DFT results

## V2Ir3Zn [P4/mmm, No. 123]
r²SCAN results
DOS(E_F) (with SOC): 0.54 per eV per atom
cohesive energy E_c including the spin-orbit interaction: 5.49 eV/atom